DFT results

compound; symmetry; functional; conduction-band effective mass [mₑ]
argyrodite Ag₇PS₆; -; DFT (r2SCAN); 0.24
CaAu2SnS4; I222; r²SCAN+rVV10; 0.45
BaSc2F8; C2/m; DFT (r2SCAN); 6.10
TlS2AtO8; C2/m; DFT (r2SCAN); 2.00
Pr3OsI3; P21/m; r²SCAN+rVV10; 1.20
KNbOBr₄; C2; r²SCAN+rVV10; 2.20
α-Mg3Bi2; P-3m1; r²SCAN+rVV10; 0.18
barium bismuth aluminum telluride (Ba₂BiAlTe₅); Cmc2₁; r²SCAN+rVV10; 0.34